Computed values

With r2SCAN, we obtain for the (1 0 0) ordered Ga0.2Al0.8P surface (I-4) (thickness t = 13.1 Å) a CBM depth below vacuum of 4.7 eV.